Calculated properties

Co3Pd5 (#123), -1.5% (001) biaxial strain
functional: LDA
energy relative to the unstrained cell: 5.095 meV/atom
mean in-plane stress, positive in tension: -4.614 GPa

HSbTe2 (C2/m)
functional: r2SCAN+D3(BJ)
volume: 28.5 Å³ per atom

Zr2FeCo2 (#71)
functional: PBEsol
volume: 14.9 Å³ per atom

WV3O8 (Cmmm)
functional: r2SCAN
net magnetic moment: 0.42 μB per atom

RbCrSe2 (#166), magnetic ordering: 90° spiral
functional: PBEsol
mean distance to the nearest neighbour: 2.747 Å

ordered W1.5Mo1.5Pt (#115), -1.2% (001) biaxial strain
functional: PBEsol
volume: 15.1 Å³ per atom

carbon dioxide (CO2) (#60), under an applied pressure of 1.5 GPa
functional: r2SCAN+D3(BJ)
remark: doubtful
hole mass (harmonic mean over directions): 2.523 m_e

Zr6In2N (#123)
functional: LDA
density of states within about 0.2 eV of the Fermi level: 1.028 states/eV per atom

Zn2HgTe3 (P1)
functional: EV93
computed smallest direct gap: 0.418 eV

Al5InSb2As4 (#156)
functional: revTPSS
hole mass (harmonic mean over directions): 0.209 m_e
median energy of the optical transitions: 3.980 eV

FeCuGa2 (#123), uniaxially strained by -1.2% along [001]
functional: PBEsol+DMFT
computed band gap: 0.00 eV

CaAuZn (Pnma)
functional: PBEsol
density of states within about 0.4 eV of the Fermi level: 0.524 states/eV per atom

Zr3NbAl2C2 (#156), in the Zr3NbIn2C2 lattice
functional: N12
density of states within about 0.2 eV of the Fermi level: 0.379 states/eV per atom

Hf6Co4Si3Ge3 (#38)
functional: r2SCAN+rVV10
density of states within about 0.4 eV of the Fermi level: 0.679 states/eV per atom

SrLaFeSnO6 (#7)
functional: CAM-B3LYP
remark: not the ground state
net magnetic moment: 0.50 μB per atom

CaCoGe (#62), under an applied pressure of 6 GPa
functional: PET-OMAD-S (machine-learned potential)
shear modulus (Hill average): 58.12 GPa
Young's modulus (Hill average): 149.4 GPa
enthalpy relative to the P4/nmm structure: 33.52 meV/atom
Poisson's ratio (Hill average): 0.285
longitudinal speed of sound in a polycrystal: 5.683 km/s
transverse speed of sound in a polycrystal: 3.115 km/s

Zn4TeSSe2 (#8), uniaxially strained by -2.4% along [010]
functional: Stillinger-Weber (force field)
energy relative to the unstrained cell: 4.809 meV/atom
uniaxial stress, positive in tension: -2.699 GPa

RuFeP4 (#10)
functional: HSE06
shortest distance from Fe to its first shell of neighbours: 2.249 Å
longest distance from Fe to its first shell of neighbours: 2.252 Å

Ca2Rh (#140)
functional: PBEsol
formation energy: -0.30 eV per atom

Ti2Co2In (#127)
functional: WC
density of states within about 0.2 eV of the Fermi level: 0.817 states/eV per atom

Ti2Co4ZnAl (P4/mmm)
functional: OFR2
remark: doubtful: it includes the strain energy of another functional's geometry
formation energy: -0.43 eV per atom

CeFeGa2 (Cmcm)
functional: HSE12s
remark: doubtful: it relaxed to a cell whose proportions differ from the given one's by over 8%
volume: 17.8 Å³ per atom

C3H5N3O8 (Cmc21), -1.5% biaxial strain in the (001) plane
functional: r2SCAN+rVV10
remark: doubtful
hole mass (harmonic mean over directions): 4.923 m_e

In4Ga2Sb3As3 (#115)
functional: PBEsol+D3(BJ)
remark: doubtful: it includes the strain energy of another functional's geometry
formation energy: -0.05 eV per atom